Calculated properties

AuAlSe₂ [P3̄m1] by GGA-PBEsol => formation energy per atom -0.27 eV atom⁻¹
manganese telluride (MnTe) [Fm3̄m], spins ferromagnetic by GGA-PBE => formation energy per atom -0.04 eV atom⁻¹ [measured: MnTe (P63/mmc): formation enthalpy = -26.2 kcal/mol (298 K, vaporisation measurements)]
Nb₂CN [P4/mmm], +1.5% shear strain between [001] and [110] by r²SCAN => mean magnitude of the group velocity on the Fermi surface 7.964 10⁵ m/s, total energy per atom referenced to zero strain 1.073 meV atom⁻¹, τ 2.137 GPa
SnSi₃C₂Ge₂ [Pm], +4.5% shear strain between [001] and [010] by GGA-PBE => average nearest-neighbor distance 2.088 Å, shortest Sn nearest-neighbour distance 2.322 Å, longest Sn bond length in the first coordination shell 2.322 Å
SiGe₇ [P4̄3m] by PET-OMAD-S (machine-learned potential) => average volume per atom 22.4 Å^3/atom
ZnBeSeTe [P3m1] by MACE-MPA-0 (machine-learned potential) => B_0 60 GPa
Nb₃MoN₄ [Pmm2], +3% uniaxial strain along [010] by r²SCAN => unit-cell parameter a 2.924 Å, b 5.888 Å, c lattice constant 5.043 Å, density 8.237 g/cm^3, average nearest-neighbor distance 2.227 Å, shortest N nearest-neighbour distance 2.219 Å
In₂YAlN₄ [P3m1], +0.75% biaxial strain in the (0001) plane by PET-OMAD-S (machine-learned potential) => average volume per atom 14.9 Å^3/atom